DFT results

## reaction Co(tmeda)Cl* + AlH3Cl* → CoH(tmeda)Cl* + AlH2Cl* on Al/Co-terminated CoAl(110), tmeda: tetramethylethylenediamine
RPBE//rev-vdW-DF2 results
remark: a lower minimum lies just before the saddle; only an estimate, as no saddle converged; the top lies below the separated reactants or products
activation energy relative to the separately adsorbed reactants: -0.10 eV

## TiN(111) with a complete NH monolayer at the would-be N positions, Br atom (no bond to the surface; accepting 3 H bonds from N) of reacted HBr (split into Br (with no bond to the surface) and H (on N)), adsorbed at a surface density of 1.08 × 10¹⁴ per cm²
r²SCAN ΔSCF on r²SCAN+rVV10 geometries results
remark: not checked against measurements; an idealized termination; other products may be lower
ΔBE(Br 3d5/2) vs. Br bonded to H in HBr(g) (adsorbate-free surface work function Φ added): -7.39 eV
Br 3d5/2 BE shift, initial-state part (adsorbate-free surface WF added, reference: Br bonded to H in gas-phase HBr): -4.46 eV
Br 3d5/2 BE shift due to final-state effects, referenced to Br bound to H in HBr vapor (WF of the adsorbate-free surface added to the BE): -2.93 eV

## HfO2/SiO2 bilayer on (001)-oriented Si0.75Ge0.25 epitaxially strained to the Si lattice, Si atom (bonded to 1 O at 1.63 Å, 1 C at 1.86 Å and 2 Ge at 2.37 Å; bonded to the added C; 0.4 Å into the Si0.75Ge0.25 from the Si0.75Ge0.25/SiO2 interface at the channel's lower face) at a Si dangling bond (backed by two Ge and one O) with added CH3 (charge 0; 1.1 Å into the amorphous SiO2 from the Si0.75Ge0.25/SiO2 interface at the channel's lower face) in a stack
PBEsol ΔSCF on HSE06 geometries results
remark: atoms' shifts narrowly missed their lab check; one small model of the interface; the alloy is an ordered stand-in; the frozen core made Si's shifts 12% too large in test molecules
Si 2p chemical shift relative to the same atom in the absence of the defect: -0.07 eV
initial-state contribution to the Si 2p core-level shift relative to the same atom without the defect: -0.07 eV
final-state contribution to the Si 2p core-level shift relative to the same atom without the defect: 0.00 eV

## second transition state in the aqueous oxidation of the Si-Ge bond of Si(OH)2-Ge on an edge of a ten-atom cage cut from silicon and capped with H, as on a (100) face, with Si elsewhere (a cluster model of SiGe) by HO2⁻, 3 further explicit waters, etchant at 1 mol/L, multistep oxidation; at this point: Ge-O forms, Si-Ge breaks, O-O breaks and H transfer
ωB97M-V/SMD//B3LYP-D4 results
Si-Ge Wiberg bond order (bond to the leaving group): 0.39
intrinsic atomic orbital (IAO) charge on the Si center: 1.41 e
IAO charge on the leaving Ge: -0.30 e

## hydroxylated (1-102)-oriented α-Al2O3 slab with 4.1 singly coordinated and 4.1 bridging OH groups per nm², surface O atom (bonded to H and Al, and to Si of the adsorbate; donating an H bond to Cl; 0.2 Å above the adsorbate-free surface's top heavy atom) beside reacted SiCl4 (split into Cl3Si (on O) and Cl (on Al)), adsorbed at a surface density of 0.82 × 10¹⁴ per cm²
HSE06 ΔSCF on r²SCAN+rVV10 geometries results
remark: its lab check passed, but had no case like this; other products may be lower
E_B(O 1s) (adsorbate-free surface E_vac = 0, calibrated to one experimental line): 538.56 eV
ΔE_B(O 1s) relative to the substrate line: 2.80 eV

## IrCl* on Al/Ir-terminated IrAl(110) precovered with 4.9 I*/nm², A = 1.02 nm²
optB88-vdW//rev-vdW-DF2 results
remark: the same calculation in rev-vdW-DF2 missed its lab check on clean surfaces
formation energy E_f with respect to solid iridium and gaseous HCl and H2: -0.11 eV
change in adsorbate binding energy from the clean surface (positive = weakened, negative = strengthened): -0.07 eV

## Mg/Hf co-substituted wurtzite AlN with cation-site fractions of 8.33% Mg and 8.33% Hf, (0001) thin film, in-plane biaxial strain 0%, one Al40Mg4Hf4N48 quasirandom supercell, homogeneous ferroelectric switching along the path through the planar h-BN-like configuration
r²SCAN+rVV10 results
average displacement of the anions with respect to the cations: 1.132 Å
anion effective charge Z_eff averaged over its displacement: -2.98 e

## bare Ru(0001), band of the symmetric Ru-C stretch of CH2 bonded to C and three Ru (mixed with the skeletal bend at Ru bonded to C and 9 Ru; 2 modes per cell) at the reacting site after the step ZnEt* → Zn* + Et* (earlier: ZnEt2 dissociates at its bond to Et), 1.0 nm² cell
r²SCAN+rVV10 results
remark: the product may have lower forms
mean length of the bonds involved in the stretch: 2.209 Å
interatomic force constant along the bond axis, from the Cartesian Hessian: 3.1 eV/Å²
contrib. of named motion to band: 56 %

## C_Si–H complex near the interface between SiO2 and the polar faces of 4H-SiC, 4H-SiC(000-1) C-face/SiO2, interface no. 2, 3.8 Å on the semiconductor side
HSE06 hybrid DFT results
remark: one site in one model
net spin magnetic moment in charge state -1: 0.00 μ_B

## amorphous Ga2O3 (a-Ga2O3), O atom (bonded to 3 Ga; 3.27 Å from the defect) at an O vacancy holding one H (charge -1; as H on metal; the missing O was bonded to 3 Ga; nearest metals Ga at 1.5 Å, Ga at 1.7 Å, Ga at 2.0 Å, Ga at 3.1 Å and Ga at 3.3 Å)
HSE06 on r²SCAN geometries results
remark: such values missed their lab check; a learned potential made the glass; metals trap two of the electrons
NQCC C_Q for ¹⁷O: 6.63 MHz

## (01-12) surface of α-AlF3 at its hexacoordinate site, reaction Al(THF)* + THF(g) → Al(THF)2* at a top Al atom (originally bonded to 6 F), cell area 1.92 nm²
r²SCAN+rVV10 results
remark: not checked against measurements; a state may be metastable
ligand-uptake reaction energy: -0.17 eV

## dissociation of adsorbed Al(CH3) into Al* and CH3* on Al/Ru-terminated RuAl(110)
r²SCAN+rVV10//rev-vdW-DF2 results
remark: the same calculation in rev-vdW-DF2 missed its lab check; the slab's lower magnetic state isn't used
activation barrier relative to the adsorbed reactant: 0.97 eV

## Ta substituting for Ti at the (131) twin boundary in C54 TiSi2, one solute atom per 0.73 nm², with a the shortest axis and c the longest
RPBE results
remark: not checked against measurements
change in Griffith work of interfacial separation per solute atom (Rice-Wang, negative if embrittling), solute kept at the site where cleavage finds it: 0.60 eV

## InGaZnO4 (P2/m), Si–vacancy complex (Si_Ga–V_Ga), no cation disorder, net spin moment per supercell 1 μB in charge state +1 and 0 μB in charge state 0
r²SCAN + one-dimensional multiphonon theory with HSE06 coupling results
remark: one charge is never the lowest (negative U); the spin is unsure; other routes probably dominate; such values missed their lab check badly, and real capture can be far faster
direct nonradiative multiphonon electron capture cross section at T = 300 K, initial charge state +1: 1.1e-16 cm²

## a Ga vacancy near the interface of pseudomorphic Al0.5Ga0.5N on GaN(0001), 6.2 Å into the GaN from interface 1, the Ga face, (0001), of GaN against Al0.5Ga0.5N, at a site bonded to 4 N
HSE06 hybrid DFT results
remark: one site in one model; this method missed its lab check
vertical CTL from q = 0 to q = -1 with respect to the GaN VBM: 1.84 eV
Franck-Condon shift in the final state of the 0 → -1 charge transition: 0.45 eV
vertical CTL from q = -1 to q = 0 with respect to the GaN VBM: 0.91 eV
Franck-Condon shift in the final state of the -1 → 0 charge transition: 0.48 eV
ΔQ (0/-1): 1.7 amu^½ Å

## amorphous Al2O3/amorphous InGaZnO4 heterostructure, added F atom (bonded to 1 Ga at 2.04 Å, 1 Zn at 2.19 Å and 1 In at 2.32 Å; 6.3 Å into the amorphous InGaZnO4 from the interface) at an O vacancy with added F (charge +1; 6.3 Å into the amorphous InGaZnO4 from the interface) in a stack
HSE06 hybrid DFT results
remark: one small model of the interface
ground-state intrinsic atomic orbital (IAO) charge on the fluorine atom: -0.56 e

## reaction H2* + Cl* → HCl* + H* on Si-terminated NiSi2(111) precovered with 9.5 Cl per nm², A = 1.15 nm²
optB88-vdW//rev-vdW-DF2 results
remark: the same calculation in rev-vdW-DF2 missed its lab check on clean surfaces' barriers; the barrier may be too high, as the path starts above the reactants' lowest state; the surface itself rearranges; the layer rearranges into a higher form than its reference, and a lower one may exist; DFT didn't follow the whole path
ΔE_TS relative to the clean surface (gas-phase reference for both): 1.81 eV

## PdAl (P2_13), Al interstitial
r²SCAN + transition-state theory with r²SCAN vibrations results
remark: this method missed its lab check on diffusion in compounds; its lowest form is Al on Pd's site plus Pd interstitial; the barrier is too low for transition-state theory
log₁₀ of the defect's own diffusivity (cm²/s, not multiplied by defect concentration) at 300 °C: -4.1

## Cl-exchanged hydroxylated monoclinic HfO2(-111) slab with 2.3 terminal and 2.3 bridging OH nm⁻² and 3.1 Cl nm⁻² in place of OH, recoil ejection of HfCl2 from the surface, single trajectory, E_recoil = 18.42 eV, HfCl2 with its bridging ligands kicked collectively along the outward normal, 5 Hf–O + 3 Cl–Hf bonds to the surface, Hf depth 1.83 Å below the top atom, cell area 1.31 nm², 0 K, leaving fragment = kicked atoms + ligands still attached − any lost
r²SCAN molecular dynamics results
greatest force pulling the departing fragment back: 7.24 eV/Å
height of the departing fragment above its starting position at the greatest restoring force: 0.85 Å

## gas-phase abstraction from WO2Cl2 by SiCl3 to form WO2Cl and SiCl4
transition-state theory with Eckart tunneling on ωB97M-V//ωB97X-D3(BJ) results
remark: not checked against measurements; strong spin-orbit coupling is left out
log10 of the high-pressure-limit rate constant (cm³ molecule⁻¹ s⁻¹) at 100 °C: -17.4
log10 of the high-pressure-limit rate constant (cm³ molecule⁻¹ s⁻¹) at 200 °C: -17.0
log10 of the high-pressure-limit rate constant (cm³ molecule⁻¹ s⁻¹) at 300 °C: -16.7
log10 of the high-pressure-limit rate constant (cm³ molecule⁻¹ s⁻¹) at 400 °C: -16.5

## 2H-AlN, Ca–Ga complex (Ca_Al–Ga_Al), charge 0, spin 1/2, about C1 symmetry, nucleus: Al with 4 N at 1.86 to 1.90 Å, 1.9 Å from the atom with the most spin
r²SCAN on HSE06 geometries results
e²qQ/h of ²⁷Al: 5.56 MHz
∫(ρ↑ − ρ↓) dV over the atom's Voronoi cell: -0.005 electrons

## H2O2 + Al(NH2)2(NH3)(NHAl(NH2)2(NH3)) → Al(NH2)2(NH3)(OOH) + Al(NH2)3(NH3) (in water), solutes in molecular (undissociated) form, 1 M in pure water, implicit solvation only
PBE0-D3(BJ)/SMD//B3LYP-D4 results
remark: checked against only a few measurements
reaction free energy at 25 °C: -35.7 kJ mol⁻¹

## wurtzite GaN (P6_3mc), Be–Zn complex (Be_Ga–Zn_Ga), charge -1, spin 1/2, about C1 symmetry, nucleus: Ga with 4 N at 1.94 to 1.97 Å, 3.45 Å from the atom with the most spin
HSE06 hybrid DFT results
⁶⁹Ga quadrupole coupling constant: -10.1 MHz
EFG asymmetry parameter η: 0.51
∫(ρ↑ − ρ↓) dV over the atom's Voronoi cell: -0.002 electrons
N_s↑ − N_s↓ in the atom's PAW sphere: -0.001 electrons
N_p↑ − N_p↓ in the atom's PAW sphere: -0.001 electrons
N_d↑ − N_d↓ in the atom's PAW sphere: 0.001 electrons

## one Sc atom on a free-standing 1H-MoSe2 monolayer with an Se tetravacancy, two adjacent sites vacant in both the top and bottom faces
rev-vdW-DF2 on r²SCAN+rVV10 geometries results
remark: the same calculation in r2SCAN+rVV10 missed its lab check
E_b at the lowest-energy site, relative to the free atom (positive = bound): 5.58 eV
E_TS − E_free atom for penetration through the sheet: -4.18 eV
most favourable site energy, adatom on the perfect sheet taken as zero: -3.70 eV
energy at the top of the pass-through path measured from the adatom state on the pristine monolayer: -2.29 eV